Simulation summary

## reaction Ti(CH3CH(CH3)O)4(g) + Al(C2H5)3(g) → TiAl(s) + 15/4 CH3CH(CH3)OH(g) + 1/4 CH3CHCH2(g) + 23/8 C2H4(g) + 1/4 CO(g)
optB88-vdW//rev-vdW-DF2 results
remark: this method missed its lab check, putting depositions too far uphill
electronic reaction energy: 7.13 eV
reaction free energy with each gas at 1 bar (200 °C): 3.38 eV
reaction free energy with each gas at 1 bar (300 °C): 2.65 eV
reaction free energy with each gas at 1 bar (400 °C): 1.93 eV

## a-In-Zn-O (cation ratio In:Zn = 1:2), In atom (bonded to 5 O; 3.64 Å from the defect) at interstitial H (charge -1; as H on metal; nearest metals Zn at 1.6 Å, Zn at 1.7 Å, Zn at 3.2 Å, Zn at 3.2 Å and Zn at 3.2 Å)
r²SCAN results
remark: not checked against measurements; a learned potential made the glass; usually not the lowest form at this charge; without the cell's charged background, about 0.2 eV higher per unit of positive charge; with the core hole its sign may differ
initial-state In 1s binding-energy shift (relative to its element's mean in the defect-free film): 0.15 eV
initial-state In 1s binding-energy shift (relative to the same atom without the defect): -0.34 eV

## amorphous HfO2 bearing 6.7 fluorine atoms per square nanometer, F atom (bonded to Hf of the surface) of reacted ClF3 (split into ClF2 (on Hf) and F (on Hf)), coverage 0.84 per nm²
r²SCAN ΔSCF on r²SCAN+rVV10 geometries results
remark: not checked against measurements; one small patch, and a learned potential made the glass; the surface is metastable, as it has a lower form; other products may be lower
core-level F 1s binding-energy shift (relative to F bonded to Cl in gaseous ClF3, a mean over 3 such atoms): -3.41 eV
initial-state part of the F 1s shift (relative to F bonded to Cl in gaseous ClF3, a mean over 3 such atoms): -1.86 eV
final-state (screening) part of the F 1s shift (relative to F bonded to Cl in gaseous ClF3, a mean over 3 such atoms): -1.55 eV

## a-In–Ga–Zn–O with cation ratio In:Ga:Zn = 2:1:3, O atom (bonded to 1 In, 1 Ga and 1 Zn; 2.93 Å from the defect) at an O vacancy holding two H (charge 0; as two H on metals; the missing O was bonded to 2 In and 2 Zn; nearest metals In at 2.2 Å, In at 2.2 Å, Zn at 2.4 Å, Zn at 3.1 Å and Zn at 3.1 Å)
r²SCAN results
remark: such values missed their lab check; a learned potential made the glass
quadrupole coupling C_Q of ¹⁷O: 4.95 MHz
field-gradient asymmetry η: 0.30

## clean TiN(100) surface, ordered monolayer of the carboxylic acid C12H22O2 (R-COOH → RCOO* + ½ H2, R = undec-10-enyl), 3.74 molecules per nm², 1 per cell
optB88-vdW on rev-vdW-DF2 geometries results
remark: not checked against measurements; noisy by about 0.05 eV
work function of the uncoated surface: 3.20 eV

## solid Fe(C8H13O3)3 (C8H13O3 has SMILES CC([O-])=CC(=O)OC(C)(C)C), molecular crystal, space group P21/c, 4 formula units per primitive cell
rev-vdW-DF2 results
remark: this method missed its lab check on differences between like compounds; this functional's sublimation energies depend on the pseudopotentials
static sublimation energy (no vibrations): 162.3 kJ/mol
sublimation enthalpy at 298 K (estimated as the static energy minus 2RT): 157.3 kJ/mol
energy to separate the crystal into unrelaxed molecules: 173.9 kJ/mol
energy change of a free molecule on relaxing from its shape in the crystal: -11.6 kJ/mol

## GaAs, Ag atom occupying a Ga lattice site (Ag_Ga), net spin 1 μB at charge -1 and 0 μB at charge -2
DD-r²SCAN + one-dimensional multiphonon theory with HSE06 coupling results
remark: from an extrapolated curve; other routes probably dominate; such values missed their lab check badly, and real capture can be far faster
direct multiphonon capture cross-section at 300 K (hole capture at charge -2): 6.9e-22 cm²

## AlN, O-Zr pair (O_N–Zr_Al), charge -2, C1 symmetry
PBEsol at r²SCAN's lattice results
mean distance from O to 2 Al neighbours (for the defect's O): 1.833 Å

## an O vacancy with added 2 H near the interface of amorphous Al2O3 on β-Ga2O3(-201), 3.3 Å into the β-Ga2O3 from interface 1
HSE06 results
remark: one site in one model; the passivant doesn't stay bonded at the defect; includes a wider rearrangement of the stack; its depth differs with its charge; this method missed its lab check
transition level above valence band of β-Ga2O3 (+4/+2): 1.80 eV

## TiAl3 [I4/mmm], I migration by the interstitial mechanism, at rest I takes a site of Al and pushes that atom out, in the fastest direction, nearly isotropic
PBEsol + harmonic transition-state theory on rescaled r²SCAN geometries and vibrations results
remark: not checked against measurements; the lowest interstitial has a host atom off its site, which may take a high barrier to reach; a lower, broken-up form of the interstitial isn't counted; the small cell strains the saddle, raising its energy; one saddle of the network is mostly a move of host atoms, with an assumed prefactor; a lower path may have been missed; most of the impurity would be trapped at vacancies, so a measured diffusivity would be lower; reaching this path from the most stable site may cost more
log10 of the diffusivity in m²/s (100 °C): -36.9
log10 of the diffusivity in m²/s (400 °C): -23.5
log10 of the diffusivity in m²/s (800 °C): -17.2
activation energy of diffusion (Arrhenius slope at 400 °C): 2.23 eV
log10 of the diffusion prefactor D0 in m²/s (400 °C): -6.7

## a-In–Ga–Zn–O with cation ratio In:Ga:Zn = 4:1:1, nearest metal to an H on metal at an O vacancy holding two H (charge 0)
LAK ΔSCF on r²SCAN geometries results
remark: not checked against measurements; a learned potential made the glass; some sites include a lasting rearrangement of the glass
core-level In 3d binding-energy shift (relative to its element's mean in the defect-free film, mean over 10 sites where that is In): 0.00 eV
core-level In 3d binding-energy shift (relative to its element's mean in the defect-free film, lowest of 10 sites where that is In): -0.55 eV
core-level In 3d binding-energy shift (relative to its element's mean in the defect-free film, highest of 10 sites where that is In): 0.35 eV
scatter (1σ) of the core-level In 3d binding-energy shift (over 10 sites where that is In): 0.26 eV
core-level In 3d binding-energy shift (relative to its element's mean in the defect-free film, mean over the 4 sites where it's bonded to 4 O and 1 H): 0.11 eV
core-level In 3d binding-energy shift (relative to its element's mean in the defect-free film, mean over the 5 sites where it's bonded to 5 O and 1 H): -0.08 eV

## the reaction HCOOH* → COOH* + H* on Ir(111) precovered with 1.2 (EtCp) per nm², 1.61 nm² cell
rev-vdW-DF2 results
remark: this method missed its lab check on clean surfaces' barriers; any barrier to entering the layer is left out
energy of the transition state relative to the gas-phase reactant: -0.06 eV

## 4H-SiC, La atom occupying a Si lattice site (La_Si), 4H polytype, quasi-cubic (k) Si site, neutral, 1 unpaired electron
r²SCAN + T-matrix results
remark: not checked against measurements; leaves out scattering by the defect's spin or reorientation
lowest resonant phonon-scattering frequency (sharp or broad, from the scattering phase shifts): 2.4 THz

## a-In–Ga–Zn–O with cation ratio In:Ga:Zn = 1:3:2, O atom (bonded to 2 Ga and 1 Zn; 3.10 Å from the defect) at an O vacancy with one H 3.9 Å away (charge -1; as H on metal; the missing O was bonded to 2 Ga and 1 Zn; the metals nearest to the vacant site are Zn at 1.2 Å, Ga at 1.8 Å, Ga at 2.2 Å, Zn at 3.1 Å and Zn at 3.6 Å)
r²SCAN results
remark: such values missed their lab check; a learned potential made the glass; metals trap two of the electrons, and in HSE06 such forms are almost never as stable as charge +1; includes a lasting rearrangement of the glass
quadrupole coupling C_Q of ¹⁷O: 4.04 MHz
field-gradient asymmetry η: 0.12

## Al2O3 on 4H-SiC(0001), interstitial H (charge +1; 4.6 Å into the 4H-SiC from the interface at the Si face (0001) of 4H-SiC; nearest its centre are H at 0.0 Å, C at 1.1 Å and Si at 1.8 Å) in a stack
PBEsol on HSE06 geometries results
remark: atoms' shifts narrowly missed their lab check; one small model of the interface
initial-state Si 2p binding-energy shift caused by the defect (one atom 2.9 Å from the defect's centre): 0.36 eV
initial-state Si 2p binding-energy shift caused by the defect (one atom 3.0 Å from the defect's centre): 0.80 eV
initial-state C 1s binding-energy shift caused by the defect (mean over 2 atoms 3.1 Å from the defect's centre): 0.54 eV
initial-state C 1s binding-energy shift caused by the defect (mean over 2 atoms 3.3 Å from the defect's centre): 0.40 eV
initial-state Si 2p binding-energy shift caused by the defect (one atom 3.4 Å from the defect's centre): 0.40 eV

## clean GaSb(110), etch step (*Sb)2(*SbH)GaCl → the surface without it + GaCl(g) (GaCl leaving; once the site has reacted with 1 HCl), 1.58 nm² cell
r²SCAN+rVV10 results
remark: it's only for a move to another site; the saddle may be that of another motion
Bader charge of the reacting Ga atom at the transition state: 0.58 e

## H-terminated Si(100)-(2×1) with one H per dimer atom, reaction Si-H* + B(OiPr)3 → Si-B(OiPr)2* + iPrOH (ligand exchange on a hydrogen-ended surface), 1.18 nm² cell
RPBE//r²SCAN+rVV10 results
remark: not checked against measurements
activation barrier (from the adsorbed state): 2.25 eV
transition-state energy (relative to the separated reactants): 2.68 eV
reverse barrier (from the adsorbed products): 0.69 eV
overall barrier (largest rise from any state to a later one, desorption included): 2.68 eV

## amorphous In-Ga oxide (In:Ga = 1:2), In atom (bonded to 5 O; 3.50 Å from the defect) at an O vacancy (charge +2; the missing O was bonded to 3 Ga; nearest metals Ga at 1.9 Å, Ga at 2.1 Å, Ga at 2.4 Å, Ga at 3.1 Å and In at 3.3 Å)
LAK on r²SCAN geometries results
remark: such values missed their lab check, which had only other elements; a learned potential made the glass
quadrupole coupling C_Q of ¹¹⁵In: 208 MHz

## reaction Hf(NH3)Cp2Cl2* → Hf(HCl)(NH2)Cp2Cl* on Hf/N-terminated HfN(100)
r²SCAN+rVV10//rev-vdW-DF2 results
remark: the same calculation in rev-vdW-DF2 missed its lab check; the barrier may be far too high, as the path may not begin at the reactant's lowest pose; only an estimate, as no saddle converged
activation barrier from the adsorbed reactant: 2.18 eV

## amorphous In-Ga-Zn oxide (In:Ga:Zn = 1:1:4), In atom (bonded to 5 O; to 4 O without the defect; 3.39 Å from the defect) at an O vacancy (charge +2; the missing O was bonded to 1 In and 2 Zn; nearest metals Zn at 1.9 Å, Zn at 2.2 Å, Zn at 2.6 Å, In at 3.0 Å and In at 3.4 Å)
r²SCAN results
remark: such values missed their lab check, which had only other elements; a learned potential made the glass
quadrupole coupling C_Q of ¹¹⁵In: 267 MHz
field-gradient asymmetry η: 0.40

## InP [No. 216], struck P lattice atom, bonded to 4 In, 144-atom cell at 0 K, kicked about 3° off [100], 52° from pointing at a bonded neighbour, on a line that passes 1.9 Å from the In atom 4.5 Å ahead, one trajectory after a recoil of 10.9 eV
r²SCAN molecular dynamics results
potential energy over the perfect crystal's (at 38.62 fs): 6.10 eV
potential energy over the perfect crystal's (at 58.64 fs): 8.53 eV
potential energy over the perfect crystal's (at 88.5 fs): 9.23 eV
potential energy over the perfect crystal's (at 130.24 fs): 8.86 eV
potential energy over the perfect crystal's (at 192.85 fs): 8.45 eV
potential energy over the perfect crystal's (at 291.98 fs): 8.07 eV

## bixbyite In2O3, Sc atom occupying an In lattice site (Sc_In), C2-symmetric In site, charge +2, no free-carrier scattering, 1e20 defects/cm³
HSE06 (partly with r²SCAN force constants) + T-matrix and Boltzmann transport results
remark: the same calculation in r2SCAN missed its lab check on dopants that give free carriers; the defect's scattering is probably a little low
lattice thermal conductivity at 300 K (free paths limited by boundaries to 20 nm): 3.39 W/(m K)
lattice thermal conductivity at 300 K (free paths limited by boundaries to 100 nm): 5.48 W/(m K)
lattice thermal conductivity at 300 K (free paths limited by boundaries to 1000 nm): 9.11 W/(m K)

## a-In-Zn-O (cation ratio In:Zn = 5:1), H atom (neighbours In at 1.86 Å (which has 4 O), In at 2.17 Å (4 O), In at 2.43 Å (4 O); nearest O at 2.88 and 3.04 Å) at an O vacancy holding one H (charge 0; as H on metal; the missing O was bonded to 3 In; nearest metals In at 2.1 Å, In at 2.1 Å, In at 2.2 Å, In at 3.1 Å and Zn at 3.5 Å)
HSE06 on r²SCAN geometries results
remark: a learned potential made the glass; the structure isn't a minimum in HSE06; it may ionize in a larger cell; this form is never the stable one in HSE06
net s spin on the atom (in its PAW sphere): 0.009 electrons

## GeS2 with an amorphous structure, one triplet O2 molecule, at one cell's bottleneck, in a ring of 9 Ge and 9 S atoms, centred 2.48 Å from the nearest atom of the undisturbed glass, closest contact O to S 3.00 Å
r²SCAN+rVV10 results
remark: a learned potential made the glass; the search can miss sites where the gas takes an electron or reacts; the top is approximate, as no saddle converged
length of the hop over the barrier: 8.0 Å
largest net move of an atom of the glass in the hop over the barrier: 0.1 Å
barrier of that single hop from its shallower side (at coarser settings): 0.35 eV
barrier of that single hop from its deeper side (at coarser settings): 0.39 eV

## TiSi2 [No. 70], F randomly substituted for Si, 2.9 per 100 lattice sites, or 4% of the Si sites
PBEsol results
density: 4.14 g/cm³
volume change from the perfect crystal with as many sites (uncertain by 0.5 points or more): 0.2 %

## gas-phase dissociation P(OH)(OiPr)2⁺ → P(OH)(OiPr) + OiPr⁺ (rearranged)
ωB97M-V//ωB97X-D3(BJ) results
remark: not checked against measurements
dissociation energy at 0 K: 1.66 eV

## one adsorbed Re atom on an Pt(111) substrate
transition-state theory on r²SCAN+rVV10 results
remark: this method missed its lab check on barriers; the program warned about an electronic state; the prefactor is assumed, and may be tenfold off
rate per path of exchange with a surface atom (25 °C): 0.034 s⁻¹
rate per path of exchange with a surface atom (100 °C): 24 s⁻¹
rate per path of exchange with a surface atom (250 °C): 43000 s⁻¹
rate per path of exchange with a surface atom (400 °C): 2.8e+06 s⁻¹

## BN [F-43m], Si on B's site next to a vacancy of N, charge 0, spin 1, about C3v symmetry, nucleus: N with 4 B at 1.54 to 1.57 Å, 2.8 Å from the atom with the most spin, mean of 6 alike
DD-PBE0 on HSE06 geometries results
remark: the sign means little, as η is near 1
quadrupole coupling eQVzz/h of ¹⁴N: 0.21 MHz

## a-In–Ga–Zn–O with cation ratio In:Ga:Zn = 1:2:1, O atom (bonded to 1 In, 1 Ga and 1 Zn; 3.93 Å from the defect) at an O vacancy holding two H (charge +2; as one H on metal and a hydroxyl; the missing O was bonded to 2 In, 1 Ga and 1 Zn; nearest metals Zn at 2.0 Å, In at 2.2 Å, In at 2.3 Å, Ga at 2.5 Å and In at 3.4 Å)
r²SCAN results
remark: such values missed their lab check; a learned potential made the glass
quadrupole coupling C_Q of ¹⁷O: 5.20 MHz
field-gradient asymmetry η: 0.86

## m-phase (P21/c) Hf0.5Zr0.5O2(001) capacitor with Rh(110) top and bottom electrodes shorted together, 8 cation planes thick, ordered alloy, clamped to the polar phase's lattice, twofold axis a along the polar phase's long axis, fcc Rh strained to fit the film, abrupt single-domain model, at the wider of its two interfaces
r²SCAN+rVV10 results
remark: not checked against measurements
distance from the film's outermost cations to the electrode's first plane: 2.63 Å
buckling of the electrode's first plane: 0.17 Å
Bader charge of the nearer half of the electrode: 0.06 e/nm²
mean Bader charge of the film's outermost O: -1.20 e
greatest height of the film's O beyond its outermost cations: 1.07 Å

## gas-phase reaction BMe2(SiH3) → BMe2 + SiH3
a collision-limit estimate on CCSD(T)//PBE0-D3(BJ) results
remark: not checked against measurements
log10 of an upper bound on the high-pressure rate constant in s⁻¹ (200 °C): -20.0
log10 of an upper bound on the high-pressure rate constant in s⁻¹ (300 °C): -13.3
log10 of an upper bound on the high-pressure rate constant in s⁻¹ (400 °C): -8.6

## clean GaN(10-10) surface, ordered monolayer of the carboxylic acid C13H10O2 (R-COOH → RCOO* + H*, R = biphenyl-4-yl, H* on a surface anion), 3.04 molecules per nm², 1 per cell
BEEF-vdW on rev-vdW-DF2 geometries results
remark: not checked against measurements
reaction energy per molecule (from the uncoated surface and the gas, negative if favourable): -3.76 eV